Calculated properties

reaction of adsorbed Al(CH3)3I with adsorbed ZrI3 to adsorbed Al(CH3)2I and adsorbed Zr(CH3)I3 on Al-terminated D0₂₃-ZrAl3(110) by harmonic transition-state theory on optB88-vdW//rev-vdW-DF2 (remark: the same calculation in rev-vdW-DF2 missed its lab check on barriers; the saddle is only one stage's, and another may be higher; the barrier may be too low, as DFT didn't follow the whole path; DFT didn't follow the whole path) => common logarithm of the rate constant of the back reaction in s⁻¹ per site, at 300 °C and unit coverages 5.7
amorphous ZrF4 model, reaction ZrBr4* → Zr vacancy + ZrBr4(g) at a top Zr atom (originally bonded to 6 F), 1.39 nm² cell by rev-vdW-DF2//r²SCAN+rVV10 (remark: not checked against measurements; a state may be metastable; one site of one small amorphous model) => desorption energy (E_des) of the etch product 0.60 eV
rearranged form of bare monoclinic HfO2(001), then modified (O replaced by 2 F: 11.4 per nm²), recoil ejection of HfF from the surface, kick along the outward normal to the group HfF as a whole with ligands that it shared with its neighbours, which has 2 Hf-O, 4 Hf-F and 1 F-Hf bonds to the surface and whose Hf lies 1.22 Å below the highest atom, 1.06 nm² cell at 0 K, one trajectory after a recoil of 20.23 eV, the departing fragment being the kicked atoms with any ligands that hung on them, less any that have broken away by r²SCAN molecular dynamics (remark: may be off, as the trajectory didn't conserve energy well) => largest surface-ward force on the departing fragment 7.45 eV/Å, height of the departing fragment above its starting position at the greatest restoring force 0.58 Å
BaF2(111), reaction Ba* + 2 F* + NH3(g) → Ba vacancy + BaF2(NH3)(g) at a top Ba atom (originally bonded to 7 F), 1.48 nm² cell by rev-vdW-DF2//r²SCAN+rVV10 (remark: not checked against measurements) => total reaction energy per atom removed 4.84 eV
single adatom of Mg at a step of type A (square microfacet) on Ni(111) by r²SCAN+rVV10 (remark: this method missed its lab check on metal adatoms) => adatom adsorption energy at the lower step edge, referenced to the isolated atom (negative if bound) -3.067 eV
amorphous GaZnO_x (Ga/Zn = 5/1), O atom (neighbours Ga at 1.81 Å (which has 4 O), Ga at 1.90 Å (3 O), Zn at 1.96 Å (4 O); 3.1 Å from the defect) at an O vacancy (charge 0; the missing O was bonded to 3 Ga; nearest metals Ga at 1.5 Å, Ga at 1.5 Å, Ga at 2.4 Å, Ga at 2.9 Å and Ga at 3.3 Å), 1 eV broadening, energy scale calibrated to ZnO's measured peak by r²SCAN with a full core hole (remark: not checked against measurements; a learned potential made the glass) => cross section at the 1st of 3 maxima in the O K-edge NEXAFS spectrum 1.04 Mb, O K-edge absorption cross section at the 2nd of 3 peaks 0.90 Mb, O K-edge XANES peak cross-section (peak 3 of 3) 0.37 Mb
third transition state in the aqueous oxidation of the Ge-Ge bond of Ge(OH)2F-GeH3 (a cluster model of germanium) by peracetic acid, 3 further explicit waters, etchant at 1 mol/L, multistep oxidation; at this point: Ge-O forms, Ge-Ge breaks and O-O breaks by B3LYP-D4/C-PCM => Ge–Ge(leaving group) distance 2.570 Å, magnitude of the imaginary vibrational frequency 549 1/cm
clean tungsten (110) surface, ordered monolayer of the carboxylic acid C12H25NO2 (R-COOH → RCOO* + ½ H2, R = 11-aminoundecyl), 4.04 molecules per nm², 2 per cell by BEEF-vdW on rev-vdW-DF2 geometries (remark: not checked against measurements; a carboxylate has bent over, and binds through its carbon too) => energy of reaction per attached molecule starting from the unfunctionalised substrate and the gas (negative if downhill) -2.56 eV
gas-phase reaction WOCl4 + CH3CH2OH → WO(CH3CH2O)Cl3 + HCl by PBE0-D3(BJ)//ωB97X-D3(BJ) (remark: the same calculation in ωB97M-V missed its lab check on activation energies) => enthalpy of the singlet transition state relative to the separated reactants at 298 K -12.4 kJ mol⁻¹
single Cl-for-O substitution in an amorphous InGaZnO4 model obtained by cooling at 3 K ps⁻¹, mean over sites by DFT-r2SCAN (remark: a learned potential made the glass; not checked against measurements; a lower hop is often missed; one hop doesn't show how mobile it is; the sites that gave a value needn't be typical) => minimum Cl jump barrier, charge state +1 2.11 eV
4H-SiC (space group P63mc), Cl on C's site next to a vacancy of Si, on the hexagonal site of Si and the quasi-cubic site of C, net spin 1 μB at charge +2 and 2 μB at charge +1 by HISS (remark: the spin is unsure; may be a broken-symmetry spin state; other motions may carry the capture; such barriers missed their lab check, and real ones can be far lower) => nonradiative electron capture barrier in the Marcus approximation, charge state +2 before capture 2.35 eV
bilayer of GaSe-type GaInTe2 (Te-Ga-In-Te from the bottom) on GaSe-type GaInTe2 (Te-In-Ga-Te from the bottom) in AbbA CbbC stacking, sites lettered from the bottom, anions in capitals by optB86b-vdW (remark: not checked against measurements; sensitive to the choice of valence shells) => energy relative to AbbA BaaB stacking -13.51 meV per unit cell, vdW gap d_vdW (atomic plane to atomic plane) 3.228 Å
TiO2(101) (anatase, clean surface), C atom (bonded to 3 H and C; one of 3 alike) of intact adsorbed AlEt3, coverage 0.86 per nm² by HSE06 ΔSCF on r²SCAN+rVV10 geometries (remark: its lab check passed, but had no case like this; at best metastable, as a reacted form is lower) => C 1s core ionization energy (relative to the vacuum level of the surface with no adsorbate, calibrated using one experimental peak) 289.51 eV
product adduct in the gas-phase ligand-exchange reaction of NbHCl4 with AlH3 to give NbH2Cl3 and AlH2Cl, singlet by PBE0-D3(BJ)//ωB97X-D3(BJ) (remark: not checked against measurements) => H_rel (298 K, separated reactants as zero) -165.5 kJ mol⁻¹
Y–O bond scission in Y(OH)F(H2O)-OY(OH)2(H2O), a molecular model of Y2O3, via acidic hydrolysis with H3O⁺ in water, 3 further explicit waters, etchant at 1 mol/L, hydrolysis by PBE0-D3(BJ)/SMD//B3LYP-D4 (remark: this method missed its lab check; the change with temperature is unreliable; the metal has fewer neighbors than in many solids, so may react far more easily than its film; the metal may hold too few waters; ωB97M-V's barriers on metals are below measured ones; forms with a further bridge, which can be much lower, were left out) => log10 of the reaction rate per bond in 1/s from the Eyring equation at 80 °C with 1 M etchant 6.6, log10 of the reaction rate per bond in 1/s from the Eyring equation at 160 °C with 1 M etchant 7.5
α-quartz-type SiO2(10-10) with a vicinal silanol density of 7.6 per nm², O atom (bonded to O and Si of the surface) of adsorbed atomic O, coverage 0.76 per nm² by PBEsol ΔSCF on r²SCAN+rVV10 geometries (remark: its lab check passed, but had no case like this; at best metastable, as a reacted form is lower; a bond of the surface opens; less sure, as electrons probably drifted into a level that the hole pulls down) => O 1s core ionization energy (relative to the vacuum level of the surface with no adsorbate, calibrated using one experimental peak) 539.16 eV, XPS chemical shift of O 1s from the substrate component 1.08 eV
amorphous phase of In-Ga-Zn-O with 2:1:1 cation stoichiometry, In atom (neighbours O at 2.08, 2.10, 2.12 and 2.14 Å; nearest metal Ga at 2.99 Å; 1.84 Å from the defect) at an O vacancy with one H 3.4 Å away (charge 0; as H on metal; the missing O was bonded to 3 In and 1 Zn; the metals nearest to the vacant site are Ga at 1.7 Å, In at 1.8 Å, In at 2.3 Å, Zn at 2.9 Å and In at 3.6 Å) by LAK on r²SCAN geometries (remark: a learned potential made the glass; this form is never the stable one in HSE06) => local s spin magnetization inside the PAW sphere 0.016 electrons, l = 1 projected spin population in the atom's PAW augmentation sphere 0.018 electrons, atomic d spin population ρd within the PAW radius 0.010 electrons
Cd–Te bond cleavage in Cd(OH)(H2O)2-TeH (a cluster model of CdTe) by HCl in aqueous solution, 3 further explicit waters, etchant at 1 mol/L, its parts already together, a path on which the metal first binds the new group by r²SCAN-D4/SMD//B3LYP-D4 (remark: this method missed its lab check; a structure keeps a stray imaginary mode; includes the metal's uptake of water; the metal may hold too few waters) => Gibbs free energy of association of the separated reactants into the reactant complex at 25 °C -69.3 kJ mol⁻¹, relative Gibbs energy of TS1 (Cd-Cl formation, 25 °C, separated reactants taken as zero) -59.1 kJ mol⁻¹, free energy at 25 °C of the intermediate with the bond unbroken and a new non-aqua ligand on the metal centre, relative to the isolated reactants -84.3 kJ mol⁻¹, relative free energy of TS2 at 25 °C (Cd-Te cleavage, separated reactants taken as zero) -24.5 kJ mol⁻¹, relative Gibbs energy of the post-reaction complex (25 °C, separated reactants as zero) -37.6 kJ mol⁻¹
bare TiN(111), ending in Ti, recoil ejection of Ti from the surface, kick along the outward normal to the Ti atom, which has 3 Ti-N bonds to the surface and is outermost, 0.93 nm² cell at 0 K, one trajectory after a recoil of 7.34 eV by r²SCAN molecular dynamics => potential energy gain after 93.53 fs 5.45 eV, potential energy gain after 113.18 fs 5.83 eV, potential energy gain after 138.44 fs 6.14 eV
zircon (ZrSiO4), N replacing O, charge +2, spin 1/2, about C1 symmetry, nucleus: Zr with 8 O at 2.04 to 2.53 Å, 3.43 Å from the atom with the most spin by PBEsol on HSE06 geometries (remark: a lower, rearranged state exists; the isotropic part is numerically unsure by about 3 MHz; the isotropic part lacks core polarization) => ⁹¹Zr Fermi contact term A_iso -3.40 MHz
amorphous phase of In-Ga-Zn-O with 3:1:1 cation stoichiometry, In atom (bonded to 6 O; 3.76 Å from the defect) (the lower in coupling of 2 such) at an O vacancy holding two H (charge 0; as two H on metals; the missing O was bonded to 4 In; nearest metals In at 2.1 Å, In at 2.2 Å, In at 2.4 Å, In at 2.6 Å and In at 3.8 Å) by HSE06 on r²SCAN geometries (remark: such values missed their lab check, which had only other elements; a learned potential made the glass; the structure isn't a minimum in HSE06) => indium-115 quadrupolar coupling C_Q -265 MHz
hafnium zirconate (space group Pc, No. 7), pair made of W replacing Hf and Sc replacing Hf, polar orthorhombic phase, Hf and Zr in alternate (001) planes, charge 0, spin 1/2, about C1 symmetry, nucleus: Sc with 7 O at 2.06 to 2.49 Å, part of the defect, 3.57 Å from the atom with the most spin by DD-PBE0 on HSE06 geometries (remark: not checked against measurements) => e²qQ/h of ⁴⁵Sc -15.5 MHz
PtCoO2 (space group R-3m), delafossite structure, in shear on (0001) along [01-10], other stresses relaxed by DFT-r2SCAN => strain normal to the shear plane at 38.5% shear strain 0.6 %, strain normal to the shear plane at 42% shear strain 6.0 %
one Br atom on free-standing pristine monolayer 1H-WS2 by RPBE-D3(0) on r²SCAN+rVV10 geometries (remark: r2SCAN+rVV10 missed the one such barrier measured; bonds of the sheet break open; new bonds form within the sheet; the atom probably desorbs more easily than it passes; partly strain, at r2SCAN+rVV10's lattice constant) => barrier height for translocation through the sheet starting from where it lands 9.96 eV